r2SCAN gives Pb₂Si₇C in R3m (at the lattice parameters of Sn₂Si₇C) an average nearest-neighbor distance of 2.255 angstrom and an avg. NN distance at the Pb site (4 neighbors) of 2.491 angstrom.
r2SCAN predicts that LuCrO₄ in C2/c (at the lattice parameters of LuMoO₄) has an average nearest-neighbor distance of 1.829 angstrom and an avg. NN distance at the Cr site (4 neighbors) of 1.737 angstrom.
r2SCAN gives In₃Ga₄SbAs₆ in R3m (+2% equibiaxial strain in (0001), other strain components zero) an average nearest-neighbor distance of 2.532 angstrom, a shortest bond length from Sb to its first coordination sphere of 2.640 angstrom and a distance from Sb to its farthest first-shell neighbor of 2.851 angstrom.
HSE06 predicts that cubic KTaO₃ (applied [110]–[001] shear of +1.5%) has an average nearest-neighbor distance of 2.156 angstrom, a shortest bond length from Ta to its first coordination sphere of 1.994 angstrom and a distance from Ta to its farthest first-shell neighbor of 1.994 angstrom.
r2SCAN gives Zn2GaAl in C2/m (+2.4% biaxial strain in the (001) plane, other dimensions held) an average nearest-neighbor distance of 2.799 angstrom, a shortest bond length from Al to its first coordination sphere of 2.787 angstrom and a distance from Al to its farthest first-shell neighbor of 2.882 angstrom.
PBEsol predicts that VAlO₃ in P6₃/mmc (AFM ↑↓↑↓) has an average nearest-neighbor distance of 1.889 angstrom.
r2SCAN predicts that R-phase NiTi in P3̄ (applied [0001]–[11̄00] shear of +1.12%) has an average nearest-neighbor distance of 2.464 angstrom, a shortest bond length from Ti to its first coordination sphere of 2.387 angstrom and a distance from Ti to its farthest first-shell neighbor of 3.228 angstrom.
HSE06 predicts that N-Nb₂O₅ (+2% equibiaxial strain in (001), other strain components zero) has an average nearest-neighbor distance of 1.858 angstrom and a shortest bond length from O to its first coordination sphere of 1.740 angstrom.
r2SCAN+D3(BJ) predicts that Ga₅Al₃Se₇S in P3m1 (applied [112̄0]–[0001] shear of +1.5%) has an average nearest-neighbor distance of 2.434 angstrom, a shortest bond length from Ga to its first coordination sphere of 2.373 angstrom and a distance from Ga to its farthest first-shell neighbor of 2.481 angstrom.
r2SCAN gives Hf8NiGe3 in P422 (+4.5% shear strain between [100] and [001]) an average nearest-neighbor distance of 2.700 angstrom, a shortest bond length from Hf to its first coordination sphere of 2.708 angstrom and a distance from Hf to its farthest first-shell neighbor of 3.561 angstrom.
PBEsol predicts that Ag₄AlSnSb₂ in P4̄m2 (at the lattice parameters of Ag₄InSnSb₂) has an average nearest-neighbor distance of 2.960 angstrom and an avg. NN distance at the Al site (12 neighbors) of 3.071 angstrom.
PBEsol predicts that LaP in Fm3̄m (at the lattice parameters of AmP) has an average nearest-neighbor distance of 2.816 angstrom and an avg. NN distance at the La site (6 neighbors) of 2.816 angstrom.
PBEsol gives Eu₂AuGe in Fm3̄m (applied [001]–[110] shear of +1.5%) an average nearest-neighbor distance of 3.133 angstrom, a shortest bond length from Eu to its first coordination sphere of 3.133 angstrom and a distance from Eu to its farthest first-shell neighbor of 3.178 angstrom.
PBEsol predicts that MnFe5Pt6 in Cmmm (on the lattice of MnFe5Ni6) (remark: doubtful) has an average nearest-neighbor distance of 2.462 angstrom and an avg. NN distance at the Pt site (12 neighbors) of 2.482 angstrom.
r2SCAN+rVV10 gives PdSiSe3 in C2/m (+2% uniaxial strain along [100], other dimensions held) an average nearest-neighbor distance of 2.324 angstrom, a shortest bond length from Si to its first coordination sphere of 2.288 angstrom and a distance from Si to its farthest first-shell neighbor of 2.306 angstrom.
HSE06 gives Cd₃Al₂S₅Se in R3 (at the lattice parameters of Zn₃Al₂S₅Se) an average nearest-neighbor distance of 2.307 angstrom and an avg. NN distance at the Cd site (4 neighbors) of 2.482 angstrom.